r2SCAN on HSE06 geometries predicts that an iron atom occupying a silicon lattice site (Fe_Si) in 4H-SiC (4H polytype, charge -2, spin 2, on the hexagonal site of Si, about Cs symmetry, nucleus: Si with 4 C at 1.82 to 1.91 Å, 3.07 Å from the atom with the most spin, mean of 2 alike, the lower in isotropic coupling's size of 2 such) (remark: sensitive to the k-mesh; the isotropic part lacks core polarization) has a ²⁹Si isotropic hf coupling (Axx + Ayy + Azz)/3 of -2.50 MHz and a silicon-29 dipolar hyperfine coupling constant (A∥ − A_iso)/2 of -0.48 MHz.